First-principles data

Formula; Case; Functional; Remark; Result
amorphous Si2N2O with 1.7 NH2, 3.4 OH and 3.4 NH per nm²; etch step (*NH)2(*O)SiF + HF(g) → (*NH)(*O)SiF2 + *NH2 (HF breaking the Si-N back bond, with a neighbouring group of the surface as the proton's relay), at a site where one Si atom starts bonded to F at 1.59, O at 1.64, N at 1.69, N at 1.71 Å, 1.18 nm² cell; ωB97M-V//r2SCAN+rVV10; "not checked against measurements; one patch of a glass that a learned potential made; one site of one small amorphous model; the surface is metastable, as it has a lower form"; adsorption energy E_ads prior to reaction, with negative values for exothermic adsorption -0.80 eV
bare germanium (001) wafer surface, 2×1 reconstructed; "reaction AsH2C(CH3)3(g) → AsHC(CH3)3* + H* (dissociative adsorption; AsHC(CH3)3 goes to the Ge atom and H to the Sn atom) at the two atoms of one dimer (bare Ge and bare Sn), in-plane supercell area 2.56 nm²"; r2SCAN+rVV10; not checked against measurements; "E_ads of the unreacted molecule (negative = bound) -1.36 eV; energy change on going from the separated reactants to the product -1.49 eV"
Si(110) surface with each topmost Si atom bonded to one H atom; etch step (*Si)(*SiH)2Si• + CH3Cl(g) → (*Si)(*SiH)2SiCl + CH3(g) (the dangling bond taking Cl from CH3Cl), A_cell = 1.25 nm²; rev-vdW-DF2//r2SCAN+rVV10; not checked against measurements; "adsorption energy ΔE_ads of the unreacted species (more negative = more strongly bound) -0.21 eV; overall reaction energy (isolated reactants to isolated products) -0.38 eV; E(adsorbed products) − E(separated reactants) -0.49 eV; desorption energy E_des of the volatile product 0.11 eV"
α-cristobalite SiO₂(101) slab with a surface concentration of 4.9 F atoms per nm²; ligand transfer F* + GaCl3 → Cl* + GaFCl2, which hands Cl to a top Si atom (originally bonded to 3 O and 1 F), 1.63 nm² slab cell; rev-vdW-DF2//r2SCAN+rVV10; not checked against measurements; "adsorption energy E_ads prior to reaction, with negative values for exothermic adsorption -0.37 eV; overall reaction energy, separated reactants to separated products 0.82 eV; reaction energy to the adsorbed products, referenced to the separated reactants, excluding desorption 0.37 eV; desorption energy of the product molecule 0.46 eV"
S-deficient monolayer MoS₂ lacking one in 16 of the top-layer S atoms; etch step PF3(g) → F (on 2 Mo) + PF2 (near the surface, with no covalent bond to it) (PF3 breaking its P-F bond), A_cell = 1.40 nm²; r2SCAN+rVV10; not checked against measurements; "adsorption energy ΔE_ads of the unreacted species (more negative = more strongly bound) -0.25 eV; E_rxn (product minus isolated reactants) 0.91 eV"
otherwise H-terminated InN(0001); "reaction B(C2H5)3(g) + NH2* → NH(B(C2H5)2)* + C2H6(g) (exchange with a surface group; the two bonds swap partners) at a surface In atom, H coverage of 3/4 monolayer, adjacent In-H group, surface supercell of 1.30 nm²"; rev-vdW-DF2//r2SCAN+rVV10; "not checked against measurements; the surface rearranged as it relaxed"; "E_ads of the unreacted molecule (negative = bound) -0.99 eV; reaction energy ΔE, separated reactants → separated products -0.75 eV; reaction energy to the adsorbed product state, referenced to the separated reactants, before desorption -1.17 eV; desorption energy E_des (gaseous product) 0.42 eV"
hydroxylated monoclinic HfO2(001), with 7.6 bridging OH per nm²; reaction O-H* + MgCp2 → O-Mg(C5H5)* + CpH (first ligand exchange), 1.06 nm² cell; HSE06-D3(BJ)//r2SCAN+rVV10; not checked against measurements; "E_ads of the unreacted molecule (negative = bound) -1.40 eV; reaction energy ΔE, separated reactants → separated products -1.22 eV; reaction energy at the most stable site found, from separated reactants to separated products -2.02 eV; reaction energy to the adsorbed product state, referenced to the separated reactants, before desorption -1.83 eV; desorption energy E_des (gaseous product) 0.61 eV"
hydroxylated β-Ga₂O₃(010) with a terminal-OH coverage of 5.8 per nm² and a bridging-OH coverage of 5.8 per nm²; "reaction O-In(acac)2* + H2O → O-In(OH)(acac)* + Hacac (co-reactant's ligand exchange; following O-H* + In(acac)3 → O-In(acac)2* + Hacac; the grafted In is bonded to one O and two OH of the surface), in-plane supercell area 1.37 nm²"; HSE06-D3(BJ)//r2SCAN+rVV10; "not checked against measurements; the reference surface relaxed to a lower form"; "E_ads of the unreacted molecule (negative = bound) -0.87 eV; reaction energy ΔE, separated reactants → separated products 0.65 eV; reaction energy at the most stable site found, from separated reactants to separated products 0.14 eV; reaction energy to the adsorbed product state, referenced to the separated reactants, before desorption 0.54 eV; desorption energy E_des (gaseous product) 0.10 eV"
ScF₃(100) at its fivefold site; "ligand transfer F* + TiCl4 → Cl* + TiFCl3, which hands Cl to a top Sc atom (originally bonded to 5 F; already with 2 Cl in place of as many F), 1.62 nm² slab cell"; RPBE//r2SCAN+rVV10; not checked against measurements; adsorption energy E_ads prior to reaction, with negative values for exothermic adsorption 0.07 eV
Ge(111) surface with each topmost Ge atom bonded to one H atom; etch step (*Ge)GeH(OH)2 + H2O(g) → *GeH + GeH(OH)3(g) (H2O breaking the last Ge-Ge back bond), A_cell = 1.25 nm²; HSE06-D3(BJ)//r2SCAN+rVV10 with a ωB97M-V cluster correction; not checked against measurements; "adsorption energy ΔE_ads of the unreacted species (more negative = more strongly bound) -0.39 eV; overall reaction energy (isolated reactants to isolated products) 0.32 eV; E(adsorbed products) − E(separated reactants) 0.05 eV; desorption energy E_des of the volatile product 0.27 eV"
hydroxylated hexagonal La₂O₃(0001) at a coverage of 10.0 OH per nm²; reaction OH* + NH3 → NH2* + H2O (surface group's replacement), in-plane supercell area 1.20 nm²; rev-vdW-DF2//r2SCAN+rVV10; not checked against measurements; "E_ads of the unreacted molecule (negative = bound) -0.52 eV; reaction energy at the most stable site found, from separated reactants to separated products 0.89 eV"
bare Ag(111); reaction W(CO)6 → W(CO)5* + CO* (dissociative adsorption), 1.15 nm² cell; r2SCAN+rVV10; not checked against measurements; "E_ads of the unreacted molecule (negative = bound) -0.46 eV; energy change on going from the separated reactants to the product -0.61 eV; reaction energy ΔE, separated reactants → product, at the most favorable site found -0.72 eV"
α-AlF₃(011̄2) decorated with a single added AlF₃ unit; ligand transfer F* + GeCl4 → Cl* + GeFCl3, which hands Cl to the added Al atom (originally bonded to 5 F), 1.92 nm² slab cell; ωB97M-V//r2SCAN+rVV10; not checked against measurements; "adsorption energy E_ads prior to reaction, with negative values for exothermic adsorption -0.71 eV; reaction energy to the adsorbed products, referenced to the separated reactants, excluding desorption 0.23 eV; ΔE_rxn (separated reactants → separated products, lowest-energy surface configuration found) 0.38 eV"
clean (110) facet of GaAs; etch step COF2(g) → COF (on 1 As) + F (on 1 Ga) (COF2 breaking its C-F bond), A_cell = 1.35 nm²; HSE06-D3(BJ)//r2SCAN+rVV10; not checked against measurements; "adsorption energy ΔE_ads of the unreacted species (more negative = more strongly bound) -0.44 eV; E_rxn (product minus isolated reactants) -0.81 eV"
(100)-oriented LiF surface; ligand transfer F* + Al(CH3)2(OCH3) → OCH3* + AlF(CH3)2, which hands OCH3 to a top Li atom (originally bonded to 5 F), 1.18 nm² slab cell; RPBE//r2SCAN+rVV10; not checked against measurements; "adsorption energy E_ads prior to reaction, with negative values for exothermic adsorption -0.41 eV; overall reaction energy, separated reactants to separated products 0.62 eV; reaction energy to the adsorbed products, referenced to the separated reactants, excluding desorption 0.23 eV; desorption energy of the product molecule 0.39 eV"
pristine anatase TiO₂(101); ligand transfer O* + CCl4 → O-CCl3* + Cl*, which hands Cl to a top Ti atom (originally bonded to 5 O), 1.55 nm² slab cell; RPBE//r2SCAN+rVV10; not checked against measurements; "adsorption energy E_ads prior to reaction, with negative values for exothermic adsorption 0.37 eV; energy change from the separated reactants to the product -0.13 eV"
bare amorphous Al2O3; ligand transfer O* + BBr3 → O-BBr2* + Br*, which hands Br to a top Al atom (originally bonded to 3 O), 1.11 nm² cell; r2SCAN+rVV10; "not checked against measurements; one patch of a glass that a learned potential made"; "adsorption energy E_ads prior to reaction, with negative values for exothermic adsorption -2.32 eV; energy change from the separated reactants to the product -3.04 eV"
β-Si₃N₄(101̄0) (NH₂: 4.5 nm⁻², NH: 4.5 nm⁻²); etch step (*N)3Si(NH2) + HCl(g) → (*N)3SiCl + NH3(g) (HCl replacing NH2), A_cell = 1.32 nm²; HSE06-D3(BJ)//r2SCAN+rVV10 with a CCSD(T) cluster correction; "not checked against measurements; a proton is already shared or passed in the adsorbed state"; adsorption energy ΔE_ads of the unreacted species (more negative = more strongly bound) -1.38 eV
m-WO₃(001) (clean); reaction H2S → SH* + H* (dissociative adsorption), in-plane supercell area 1.08 nm²; r2SCAN+rVV10; not checked against measurements; "E_ads of the unreacted molecule (negative = bound) -0.88 eV; energy change on going from the separated reactants to the product 0.06 eV"
hydrogen-terminated 4H-SiC (0001) with bilayer-height steps; reaction AlCH3(g) + H* → AlH(CH3)* (insertion in a surface bond) at a surface C atom at a step's edge, in-plane supercell area 2.62 nm²; RPBE//r2SCAN+rVV10; not checked against measurements; "E_ads of the unreacted molecule (negative = bound) 0.04 eV; energy change on going from the separated reactants to the product -0.66 eV"
bare Ru(10-10); etch step HF(g) → F (on 1 Ru) + H (on 3 Ru) (HF breaking its H-F bond), 0.92 nm² cell; r2SCAN+rVV10; "not checked against measurements; its electronic state is in doubt; r2SCAN+rVV10's magnetism here may be an artefact"; "adsorption energy E_ads prior to reaction, with negative values for exothermic adsorption -0.53 eV; energy change from the separated reactants to the product -1.20 eV"
unpassivated GaN(101̄0) surface; reaction N2H4 → NHNH2* + H* (dissociative adsorption), in-plane supercell area 0.99 nm²; HSE06-D3(BJ)//r2SCAN+rVV10; not checked against measurements; "E_ads of the unreacted molecule (negative = bound) -2.07 eV; energy change on going from the separated reactants to the product -2.57 eV; reaction energy ΔE, separated reactants → product, at the most favorable site found -3.09 eV"
β-ZrF₄(100) with one added ZrF₄ unit; ligand transfer F* + Sn(acac)2 → acac* + SnF(acac), which hands acac to the added Zr atom (originally bonded to 6 F), 1.54 nm² slab cell; RPBE//r2SCAN+rVV10; "not checked against measurements; crowded by its periodic images"; adsorption energy E_ads prior to reaction, with negative values for exothermic adsorption -0.36 eV
bare cubic TaN(100), distorted; reaction BH3 → BH2* + H* (dissociative adsorption), in-plane supercell area 1.54 nm²; RPBE//r2SCAN+rVV10; "not checked against measurements; its electronic state is in doubt; the ideal slab's distortion is peculiar to this cell"; "E_ads of the unreacted molecule (negative = bound) -2.11 eV; reaction energy ΔE, separated reactants → product, at the most favorable site found -1.23 eV"